Compound & Space group & Case & Method & Remark & Result \\
\hline
ThCr2Si2-type SrCo2Si2 & I4/mmm & - & SevenNet-0 (machine-learned potential) & - & heat of formation -0.6 eV/atom \\
ordered AlP0.25As0.25Sb0.5 & Pmm2 & - & r2SCAN meta-GGA & without LO-TO splitting & highest phonon wavenumber at q = 0 (without LO–TO splitting) 401 cm-1 \\
Mo1 Pb1 Y1 & P4/nmm & fixed YMoGe cell & r2SCAN meta-GGA & - & DOS within ~0.2 eV of EF 0.798 states/eV per atom \\
Cu1 Mg1 Ni1 & Imma & - & r²SCAN+rVV10 & - & DOS within ~0.2 eV of EF 0.535 states/eV per atom \\